Simulation summary

DFT (r2SCAN) predicts that La4GaN2 in Cmcm has an energy above hull of 85 meV/atom, a cohesive energy of 5.05 eV/atom, a states at Fermi level of 0.63 per eV per atom and an unenhanced Sommerfeld coefficient of 10.36 mJ/(mol K²).

DFT (r2SCAN) gives tetragonal In2Ga in I4/mcm, tetragonal an energy above hull of 54 meV/atom.

r²SCAN+rVV10 predicts that Ba8BiP4 in F-43m has an energy above hull of 135 meV/atom, a cohesive energy of 3.75 eV/atom, a density of 3.81 g/cm³ and a formation energy with spin-orbit coupling of -1.094 eV/atom.

r²SCAN+rVV10 predicts that Cs2N2F in C2/m has an energy above hull of 21 meV/atom, a cohesive energy of 3.73 eV/atom and a density of 4.13 g/cm³.